First-principles data

Within r²SCAN+U, Br2Ca3Fe2O5 [I4/mmm, No. 139] is found to have a net moment of 0.00 μB per atom. LiCrVCl6 [R3] was studied in r²SCAN+rVV10, where its net moment equals 0.67 μB per atom. Within r²SCAN, EuLi2Sn [Fm-3m, No. 225] is found to have a net moment of 1.75 μB per atom. ZnFe2O4 (zinc ferrite) [R3m, No. 160] was studied in GGA-PBE, where its net moment equals 0.00 μB per atom. Within r²SCAN+rVV10, As2LiRh4 [R-3m, No. 166] is found to have a net moment of 0.00 μB per atom. KS2Sm [R-3m, No. 166] was studied in r²SCAN (remark: 4f moments left out), where its net moment equals 0.00 μB per atom. ordered Cd0.25Zn0.75S [P-43m, No. 215] was studied in r²SCAN+rVV10, where its net moment equals 0.00 μB per atom. C4NaO3P [Aem2, No. 39] was studied in r²SCAN+rVV10, where its net moment equals 0.00 μB per atom.